Simulation summary

1. AgInSe2 (Cmmm): r2SCAN+rVV10 ρ 5.40 g cm⁻³, cohesive energy (E_coh) 3.25 eV per atom [observed: AgInSe2 (I-42d): cohesive energy = 3.122 eV per atom (heat of atomization); AgInSe2 (chalcopyrite, I-42d): density = 5.82 g/cm³ (298 K)]